Calculated properties

aqueous oxidation of the Ge-H bond of Ge(GeH3)3-H (a cluster model of germanium) by peracetic acid with HF, 3 extra waters included explicitly, relative to the preassociated etchant at 1 M, single-step oxidation path
functional: ωB97M-V/C-PCM//B3LYP-D4
remark: this method missed its lab check; the change with temperature is unreliable; B3LYP-D4 and ωB97M-V disagree, so the saddle may be misplaced; probably too high, as this functional overestimates saddles with a long O-O bond; ωB97M-V's barriers for Ge and SiGe are far above those from measured etch rates
log10 of the Eyring rate per bond in s⁻¹ (80 °C, 1 mol/L of preassociated etchant): -8.8

elementary step CH3CHCH2N(CH3)CH3* → CH3CHCHN(CH3)CH3* + H* on the Al/Cu-terminated θ-CuAl2(101) surface
functional: optB88-vdW//rev-vdW-DF2
remark: not checked against measurements
reaction energy (each species adsorbed separately): 0.47 eV

TiSi [Pnma], isolated [010] nanowire with a diameter of 1.36 nm, made, modeled as a periodic Ti18Si18 cell of 36 atoms
functional: r²SCAN
remark: this method missed its lab check on elements' work functions; magnetic here, unlike the bulk, perhaps spuriously
work function: 3.94 eV

polar orthorhombic (Pca21) ZrO2, clamped to the polar phase's (011) plane at 0% biaxial strain, in its own lowest orientation
functional: HSE06 on r2SCAN+rVV10 geometries
remark: not checked against measurements
highest filled level relative to the polar Pca21 film's (aligned at the anions): 0.00 eV
lowest empty level relative to the polar Pca21 film's (aligned at the anions): 0.00 eV

tetragonal GeO2, Si–vacancy defect pair (Si_Ge–Va_Ge), charge -3, spin 1/2, about C1 symmetry, nucleus: Ge with 6 O at 1.85 to 1.96 Å, 3.66 Å from the atom with the most spin
functional: r2SCAN on HSE06 geometries
remark: the isotropic part lacks core polarization
isotropic ⁷³Ge hyperfine coupling a: 1.70 MHz
axial ⁷³Ge hyperfine coupling b (A∥ = a + 2b): -0.03 MHz

YF3(010) plus one YF3 unit, reaction Y* + 3 F* + 3 SiCl4(g) → YCl3(g) + 3 SiFCl3(g) at the added Y atom (originally bonded to 6 F), 1.66 nm² surface cell
functional: HSE06-D3(BJ)//r2SCAN+rVV10
remark: r2SCAN+rVV10 missed its lab check on which materials etch
overall reaction energy per atom removed: 1.97 eV

diamond-cubic Ge, Bi–S defect pair (Bi_Ge–S_Ge), experimental lattice constants, q = -1
functional: r²SCAN
Bader charge of Ge (one atom 2.5 Å from the defect's centre): 0.06 e
Bader charge of Ge (mean over 2 atoms 2.7 Å from the defect's centre): 0.27 e
Bader charge of Ge (one atom 3.7 Å from the defect's centre): -0.07 e
Bader charge of Ge (mean over 2 atoms 3.9 Å from the defect's centre): -0.06 e
Bader charge of Ge (mean over 2 atoms 4.0 Å from the defect's centre): -0.01 e
Bader charge of Ge (one atom 4.1 Å from the defect's centre): 0.03 e

antipolar orthorhombic (Pbca) HfO2 with Se on 1.56% of the anion sites, stress-free, Hf32O63Se cell
functional: GGA-PBEsol
remark: not checked against measurements
energy relative to the polar Pca21 phase: -18.5 meV per formula unit

monoclinic HfO2 [P21/c], Al–Sc defect pair (Al_Hf–Sc_Hf), charge -1, spin 1/2, about C1 symmetry, nucleus: Sc with 7 O at 2.04 to 2.76 Å, part of the defect, 2.76 Å from the atom with the most spin
functional: DD-PBE0 on HSE06 geometries
remark: this charge is never the stable one
net spin on the atom (in its Voronoi cell): 0.006 electrons

vitreous AlN, reaction Al-N + H2S → Al-SH + H-N of one molecule with one Al-N bond, at one 1.81 Å bond picked for a low transition state and for a low product, with the attacked Al bonded to 4 N, and the leaving N to 4 Al at angles of 86°, 109° and 126° to the bond, at the transition state
functional: r2SCAN+rVV10
remark: a learned potential made the glass; other bonds change too; the attacked bond doesn't fully break
imaginary wavenumber with the rest of the glass held still: 712 cm-1
distance from the attacked Al to the leaving N: 1.81 Å
distance from the attacked Al to the molecule's S: 2.46 Å
distance from the molecule's S to the transferred H: 1.48 Å
distance from the leaving N to the transferred H: 1.65 Å

the reaction SiH4* → SiH3* + H* on Ru(0001) precovered with 11.8 F per nm², 1.02 nm² cell
functional: harmonic transition-state theory on RPBE//rev-vdW-DF2
remark: the barrier may be too high, as the path starts above the reactants' lowest state; the layer rearranges into a higher form than its reference, and a lower one may exist; a lower path, on which other bonds change too, may exist; the barrier may be too low, as DFT didn't follow the whole path
log10 of the forward rate constant in s⁻¹ (200 °C): 0.7
log10 of the forward rate constant in s⁻¹ (300 °C): 2.9
log10 of the forward rate constant in s⁻¹ (400 °C): 4.5

bare Cu(111) slab, C atom (in C4H10AlO; bonded to H, O and 2 C) of the adsorbed product of the step AlMe2(OiPr) → AlMe(OiPr)* + Me*, at a coverage of 1.14/nm²
functional: r2SCAN+rVV10
remark: the product may have lower forms
bond length C-H: 1.10 Å
bond length C-O: 1.44 Å
shortest bond length C-C: 1.51 Å
longest bond length C-C: 1.52 Å
height above the adsorbate-free surface's top heavy atom: 3.4 Å

reaction MoCp2Cl2* → Mo(cyclo[CCHCHCHCH])CpCl2* + H* on Mo(110) precovered with 24.0 B per nm², surface cell area 1.75 nm²
functional: harmonic transition-state theory on optB88-vdW//rev-vdW-DF2
remark: the same calculation in rev-vdW-DF2 missed its lab check on clean surfaces' barriers; the barrier may be too high, as the path starts above the reactants' lowest state; the search may have missed a lower arrangement of the layer; may be too fast, as any rise to the separated fragments isn't counted; further bonds break past the saddle
log10 of the forward rate constant in s⁻¹ (200 °C): -1.6
log10 of the forward rate constant in s⁻¹ (300 °C): 1.0
log10 of the forward rate constant in s⁻¹ (400 °C): 2.8
log10 of the reaction probability per collision from the gas (300 °C): -0.1

vitreous Y2Si2O7, one Ar atom, most stable location in one simulation box, center-to-nearest-atom distance in undisturbed glass: 2.44 Å, shortest contact: Ar···O 2.68 Å
functional: PBE0-D3(BJ) on r2SCAN+rVV10 geometries
remark: not checked against measurements; a learned potential made the glass
solution energy (from the free gas, negative if bound): 0.62 eV

amorphous In-Zn oxide (In:Zn = 2:1), O atom (bonded to 4 In; 3.66 Å from the defect) at an O vacancy (charge 0; the missing O was bonded to 3 In and 1 Zn; nearest metals In at 2.0 Å, In at 2.1 Å, In at 2.5 Å, Zn at 2.8 Å and In at 3.0 Å)
functional: r²SCAN
remark: not checked against measurements; a learned potential made the glass; it may ionize in a larger cell; with the core hole its sign may differ
initial-state O 1s binding-energy shift (relative to its element's mean in the defect-free film): 0.50 eV
initial-state O 1s binding-energy shift (relative to the same atom without the defect): 0.02 eV

β-Ga2O3, Fe–Zn defect pair (Fe_Ga–Zn_Ga), charge +2, spin 3, on the Ga site with 4 O at a mean 1.84 Å and the Ga site with 6 O at a mean 2.00 Å, about C1 symmetry, nucleus: Ga with 4 O at 1.82 to 1.87 Å, 6.59 Å from the atom with the most spin
functional: r2SCAN on HSE06 geometries
remark: the ground state is unsure; the isotropic part lacks core polarization; in a test radical the isotropic part was over 25% off the all-electron value
isotropic ⁶⁹Ga hyperfine coupling a: -12.8 MHz
axial ⁶⁹Ga hyperfine coupling b (A∥ = a + 2b): 0.25 MHz